compound; system; method; remark; E_CBM - E(1+/1−) [eV]; E(1+/1−) - E_VBM [eV]
O-site N dopant in a-InGaZnO₄ (3 K/ps quench); O site originally coordinated by Zn (1.98 Å) and three In (2.15, 2.17 and 2.19 Å); HISS; "a learned potential made the glass; not checked against measurements, and a related check on crystals missed; one site in one model"; 1.46; 2.10